Calculated properties

P42/nmc-phase Hf0.5Zr0.5O2 whose cation sites are 3.12% Ba and whose O sites are 1.56% vacant, the vacancies compensating the dopant, Zr16Hf15BaO63 SQS supercell, one configuration, matched to the polar phase's (111) plane at -2% biaxial strain, own lowest-energy orientation | PBEsol (remark: not checked against measurements; the tetragonal cell is distorted, and is tetragonal only on average) | min(apc, bpc, cpc): 5.122 Å | intermediate edge length of the pseudocubic cell: 5.128 Å | largest pseudocubic lattice parameter: 5.208 Å
amorphous Si3N4 with 4.3×10¹⁴ cm⁻² NH2 and 4.3×10¹⁴ cm⁻² NH, reaction N-H* + Hf(NMe2)4 → N-Hf(NMe2)3* + HNMe2 (Hf(NMe2)4 = tetrakis(dimethylamido)hafnium) at a full inhibitor layer of 1,2,4-triazole (bound by triazole + NH2* → C2H2N3* + NH3; 3.4 per nm²), less one molecule per cell,, lateral cell area: 1.16 nm² | r²SCAN+rVV10 (remark: one patch of a glass that a learned potential made; the slab has a lower form) | Bader charge on the reacting Hf atom in the transition state: 2.41 e
the gas-phase dissociative ionization e⁻ + Sn(O)H → SnH + O⁺ + 2 e⁻ | B2GP-PLYP-D3(BJ)//ωB97X-D3(BJ) (remark: not checked against measurements) | minimum energy thermochemically required for the reaction at 0 K: 17.07 eV
amorphous SiO2 with 4.1 Si-CH3 per nm², etch step (*O)3Si(CH3) + HF(g) → (*O)3SiF + CH4(g) (HF replacing CH3), starting geometry around one Si atom: Si-O bonds of 1.62, 1.64 and 1.67 Å, Si-C bond of 1.85 Å, in a cell of 1.45 nm² | r²SCAN+rVV10 (remark: not checked against measurements; one patch of a glass that a learned potential made; one site of one small amorphous model) | reactant adsorption energy before reaction (negative means binding): -0.44 eV